Computed values

According to transition-state theory on rev-vdW-DF2//r²SCAN+rVV10, the reaction Hf(NEtMe)4 → Hf(NEtMe)3* + NEtMe* (with further changes of bonds; Hf(NEtMe)4 = tetrakis(ethylmethylamido)hafnium) on native oxide of Co metal (wurtzite CoO(0001) model, 5.7 bridging OH groups per nm²) (1.40 nm² cell, gas at 10 Pa) (remark: this method missed its lab check on sticking probabilities; a higher saddle may lie on the way; includes a rearrangement of the surface; other bonds change too; the product can fall back, so it assumes a further step that takes 1 s; this method nearly closes the oxide's gap; with estimated vibrations) has a log10 of the net rate per site in s⁻¹, ignoring competing reactions (150 °C) of 4.1, a log10 of the net rate per site in s⁻¹, ignoring competing reactions (250 °C) of 3.3, a log10 of the net rate per site in s⁻¹, ignoring competing reactions (350 °C) of -0.3 and a log10 of the net rate per site in s⁻¹, ignoring competing reactions (450 °C) of -2.9.